[r2SCAN+rVV10] KCu3S2 (C2/m): net spin moment = 0.00 Bohr magnetons per atom
[HSE] Sr2BeP2 (Cmc21): net spin moment = 0.00 Bohr magnetons per atom
[r²SCAN] K2Pt(IO3)6 (R-3): net spin moment = 0.00 Bohr magnetons per atom
[r2SCAN+U] PbBiFeTiO6 (Imm2): net spin moment = 0.00 Bohr magnetons per atom
[r2SCAN+rVV10] Mg3Pd3Zn2 (Immm): net spin moment = 0.00 Bohr magnetons per atom
[r²SCAN] Na2B2Se7 (C2/c): net spin moment = 0.00 Bohr magnetons per atom
[r²SCAN] Sr2Au3In6 (P-62m): net spin moment = 0.00 Bohr magnetons per atom
[r²SCAN] Co8AuGe8Te7 (P1) (remark: the magnetic order is undecided): net spin moment = 0.04 Bohr magnetons per atom
[r²SCAN] CsAgSn3 (I4mm): net spin moment = 0.00 Bohr magnetons per atom
[r2SCAN+rVV10] Ca3Pd2Ga9 (Immm): net spin moment = 0.00 Bohr magnetons per atom
[r²SCAN] Lu16Zr15SiO56 (Cm): net spin moment = 0.00 Bohr magnetons per atom
[r²SCAN] Ca12Ag5In (Immm): net spin moment = 0.00 Bohr magnetons per atom
[r2SCAN+rVV10] Ti2Zn2In (P4/m): net spin moment = 0.00 Bohr magnetons per atom
[r2SCAN+U+rVV10] CrGeSbO6 (P42nm): net spin moment = 0.00 Bohr magnetons per atom
[HSE] Ca2CdO3 (Cmcm): net spin moment = 0.00 Bohr magnetons per atom
[r2SCAN+rVV10] AuInTe2 (I-42d): net spin moment = 0.00 Bohr magnetons per atom
[r²SCAN] CeTc4P2 (P42/mnm) (remark: the magnetic order is undecided): net spin moment = 0.00 Bohr magnetons per atom
[r²SCAN] Fe3Pt (Fm-3m): net spin moment = 2.35 Bohr magnetons per atom; vs experiment: Fe3Pt (Cu3Au type, Pm-3m): saturation moment per atom = 2.24 μB (0 K, ordered state)
[r²SCAN] ScHf3Zr2 (P-62m): net spin moment = 0.00 Bohr magnetons per atom
[r²SCAN] Sr3Ag8 (Immm): net spin moment = 0.00 Bohr magnetons per atom
[r²SCAN] PaVB4 (Cmmm): net spin moment = 0.00 Bohr magnetons per atom
[r²SCAN] Sr2HoSbO6 (Fm-3m) (remark: 4f moments left out): net spin moment = 0.00 Bohr magnetons per atom
[r²SCAN] La2TlIn (P4/mmm): net spin moment = 0.00 Bohr magnetons per atom
[r²SCAN] TiO2(B) (C2/m): net spin moment = 0.00 Bohr magnetons per atom